Task: estimate the PBEsol result for Au7Ag in Pmmm, No. 47 (+0.75% uniaxial strain parallel to [001]).
Answer: volume 16.9 Å³/atom

Task: estimate the AM05 result for high quartz (silica) (+1.5% uniaxial strain parallel to [1-100]).
Answer: mean electron mass 0.53 m_e
In the lab, SiO2 (amorphous) shows an electron mass of 0.5 m_e (film, tunnelling effective mass, thermally grown thin oxide, Fowler-Nordheim tunnelling).

Q: What does PBEsol give for a two-dimensional crystal of CoMoS2Se2 (uniaxial strain ε_yy = +1.5%, y in-plane and ⊥ shortest lattice vector)?
A: The net moment is 0.16 μB/atom.

Q: What does PBE give for LiCu3Si2 in P-3m1?
A: The density of states within about 0.4 eV of the Fermi level is 0.359 states/eV per atom.

Task: estimate the PBE+U result for K6PbNiO5 in P-1.
Answer: volume 23.0 Å³/atom

Task: estimate the PBEsol result for Ta2O5 in Pbam (+2.4% shear strain between [100] and [010]).
Answer: calculated band gap 2.93 eV
When unstrained Ta2O5 (phase not stated) is measured, the band gap is 4.2 eV (300 K).

Q: What does PBEsol give for Ga7AlN3As5 in Cm, No. 8?
A: The energy of formation is -0.21 eV/atom.

Task: estimate the PBE+D3(BJ) result for WMoS2Te2 in P3m1 (-1% biaxial strain in the (0001) plane).
Answer: energy relative to the unstrained cell 3.058 meV/atom and mean in-plane stress, positive in tension -2.330 GPa

Task: estimate the PBE result for α-NaOH in Cmcm.
Answer: mean electron mass 0.49 m_e

Task: estimate the AM05 result for MgZn4S4Se in R3m, No. 160.
Answer: mean electron mass 0.18 m_e

Task: estimate the PBEsol result for Ba2ZrTiO6 in P4/mmm, No. 123 (-2% uniaxial strain parallel to [110]).
Answer: mean transverse strain 0.488 %

Q: What does r²SCAN+D3(BJ) give for TiS2 (titanium disulfide) in P6_3mc, No. 186?
A: The calculated smallest direct gap is 0.618 eV.

Task: estimate the PBE result for CoZnO2 in P3m1 (spins alternating (0001) planes) (remark: doubtful: it includes the strain energy of another functional's geometry).
Answer: energy relative to the ferromagnetic start -2.95 meV per Co atom

Q: What does LDA give for PtCo3Ge2Si2 in Pm, No. 6 (under 6 GPa pressure)?
A: The volume is 12.4 Å³/atom.

Task: estimate the PBEsol result for AgSbAsI in Pmc2_1, No. 26.
Answer: lattice constant a 3.550 Å, lattice constant b 5.131 Å, lattice constant c 11.88 Å, density 6.620 g/cm³ and mean distance to the nearest neighbour 2.685 Å

Task: estimate the PBEsol result for CuGaSe2 (copper gallium diselenide) in P6_3/mmc, No. 194 (ε_biax = -1.5% in the (0001) plane).
Answer: strain normal to the (0001) plane 0.522 %